Calculated properties

When a V_O defect in the vicinity of the interface between Al<sub>2</sub>O<sub>3</sub> and the As-terminated (001) surface of In<sub>0.5</sub>Ga<sub>0.5</sub>As (1.0 Å into the amorphous Al2O3 from interface 1, the upper As-terminated (001) face of In0.5Ga0.5As against Al2O3, total charge 0, reaction: the O vacancy + H2 → 2 H on its cations) is calculated with RPBE (remark: one path at one site in one model; the products have a lower arrangement; not checked against measurements), the reverse barrier is 1.11 eV and the reaction energy (final less initial state) is -0.52 eV.
When Pd<sub>5</sub>CdSe (palladium cadmium selenide) (P4/mmm, #123) (geometry optimized at the r²SCAN level) is calculated with HSE06 hybrid DFT, the product ρλ of resistivity and mean free path (constant mean free path, along a) is 26.1 ×10⁻¹⁶ Ω m², the product ρλ of resistivity and mean free path (constant mean free path, along c) is 27.2 ×10⁻¹⁶ Ω m² and the product ρλ of resistivity and mean free path (constant mean free path, from the conductivity's mean over directions) is 26.5 ×10⁻¹⁶ Ω m².
When gaseous WCl(NH2) (name: amidochlorotungsten) is calculated with B2GP-PLYP-D3(BJ)//ωB97X-D3(BJ) (remark: not checked against measurements), the anion vertical detachment energy is 1.34 eV.
We ran ωB97X-D3(BJ) on gaseous MnI(CO)3⁻ (doublet, anion of: tricarbonyliodomanganese) and found that its Hirshfeld charge on the Mn atom is -0.07 e, its Hirshfeld charge on the I atom is -0.38 e, its Hirshfeld charge on each carbonyl ligand is -0.18 e, its Hirshfeld spin population on the Mn atom is 0.87, its Hirshfeld spin population on the I atom is 0.07 and its lowest Hirshfeld spin population on one carbonyl ligand is -0.02.